According to HSE06, V_O with 2 N substituting for 2 adjacent O, near the amorphous SiO$_2$/amorphous InGaZnO$_4$ interface (1.6 Å into the amorphous SiO2 from interface 1) (remark: one site in one model) has a M$_{tot}$ (spin) for charge state +2 of 0.00 Bohr magnetons. According to HSE06, Al_Si at a Si dangling-bond site backed by three C atoms near the SiO$_2$/4H-SiC{0001} interface (0.8 Å into the 4H-SiC from interface 1, the Si face, (0001), of 4H-SiC against SiO2) (remark: one site in one model) has a M$_{tot}$ (spin) for charge state -1 of 1 Bohr magnetons, a shortest bond length of the Al atom, to C, charge state -1 of 1.991 Å, an IAO charge of the Al atom, charge state -1 of 0.45 e and a largest Hirshfeld atomic magnetic moment, on Al, in charge state -1 of 0.47 Bohr magnetons.